DFT results

Formula  Space group  Case  Functional  Result
delafossite YCuO2  R-3m  +1% uniaxial strain along [11-20]  r2SCAN+D3(BJ)  energy relative to the unstrained cell 0.718 meV/atom; uniaxial stress, positive in tension 1.513 GPa
zinc(II) sulfide (ZnS)  P3m1, #156  (11-20) in-plane biaxial strain of +1%  r2SCAN+rVV10  energy relative to the unstrained cell 1.751 meV/atom; mean in-plane stress, positive in tension 1.452 GPa
ordered Cd0.25Hg0.75Te  Amm2, #38  strained +1.8% in shear between [001] and [100]  r2SCAN meta-GGA  energy relative to the unstrained cell 0.630 meV/atom; shear stress 0.335 GPa
Li2TlAsI6  R-3, #148  under uniaxial strain of +1% in the [0001] direction  WC  energy relative to the unstrained cell 0.129 meV/atom; uniaxial stress, positive in tension 0.130 GPa
tetragonal BaO2  I4/mmm  -1% uniaxial strain along [100]  GAM  energy relative to the unstrained cell 0.638 meV/atom; uniaxial stress, positive in tension -1.005 GPa
ordered In0.5Ga0.5As0.5Sb0.5  Pmm2, #25  ε = -4.5% along [100], all other strain components zero  MACE-MPA-0+D3(BJ) (machine-learned potential)  energy relative to the unstrained cell 15.35 meV/atom; uniaxial stress, positive in tension -3.942 GPa
KInC2O6  R-3, #148  (0001) in-plane biaxial strain of +0.8%  PET-MAD-S 1.6 (machine-learned potential)  energy relative to the unstrained cell 0.598 meV/atom; mean in-plane stress, positive in tension 0.902 GPa
Cu2ZnSiS2Te2  C2, #5  (001) in-plane biaxial strain of +1.5%  r2SCAN+D4+SOC  energy relative to the unstrained cell 3.231 meV/atom; mean in-plane stress, positive in tension 1.574 GPa
InSbS4  P2/m, #10  under uniaxial strain of -1.5% in the [010] direction  optPBE-vdW  energy relative to the unstrained cell 1.748 meV/atom; uniaxial stress, positive in tension -1.516 GPa
HfSiC2  Pmc21, #26  (001) in-plane biaxial strain of -3.6%  r2SCAN meta-GGA  energy relative to the unstrained cell 32.22 meV/atom; mean in-plane stress, positive in tension -10.76 GPa
beta-beryllium monoxide  -  (100) in-plane biaxial strain of -1.2%  r2SCAN meta-GGA  energy relative to the unstrained cell 3.064 meV/atom; mean in-plane stress, positive in tension -5.357 GPa
OsGa3  P42/mnm  +2.4% biaxial strain in the (001) plane, other dimensions held  PET-OMat-S (machine-learned potential)  energy relative to the unstrained cell 17.93 meV/atom; mean in-plane stress, positive in tension 6.125 GPa